Formula & Symmetry & Method & Remark & Result \\
\hline
SrGa$_3$Si & I4mm & DFT-PBEsol & doubtful & average DOS within approximately ±0.2 eV of the Fermi level 0.239 states/eV per atom \\
Al$_5$Si & Cmmm & DFT-PBEsol & without LO-TO splitting & ω$_{max}$(Γ) 324 cm^-1 \\
BaPb3S4 & Cmmm & DFT-r2SCAN & doubtful & direction-averaged hole mass m$_h$ (harmonic mean) 0.184 mₑ \\
Sr$_2$Ca$_2$Bi$_2$S & I4/mmm & DFT-PBEsol & - & cell volume per atom 32.9 A^3/atom \\